Calculated properties

| Compound | Symmetry | System | Theory | Remark | Result |
|---|---|---|---|---|---|
| aluminum nitride (AlN) | - | lithium–zinc complex (Li_Al–Zn_Al), charge 0, spin 3/2, about Cs symmetry, nucleus: N with 2 Al at 1.86 Å, 1 Li at 1.96 Å and 1 Zn at 2.04 Å, 3.46 Å from the atom with the most spin | PBEsol on HSE06 geometries | - | a_iso(¹⁴N) 4.40 MHz; ¹⁴N anisotropic hyperfine constant b (A∥ = a + 2b) 7.08 MHz; e²Qq/h (¹⁴N) 3.52 MHz; local spin population from Voronoi analysis 0.597 electrons |
| h-BN | P63/mmc | nitrogen antisite on the boron site (N_B), at the measured lattice, charge -1, spin 1/2, about Cs symmetry, nucleus: N with 2 B at 1.38 Å, 2.19 Å from the atom with the most spin | r²SCAN on HSE06 geometries | a lower, rearranged state exists; in a test radical the isotropic part was over 25% off the all-electron value | a_iso(¹⁴N) 52.8 MHz; ¹⁴N anisotropic hyperfine constant b (A∥ = a + 2b) 9.59 MHz |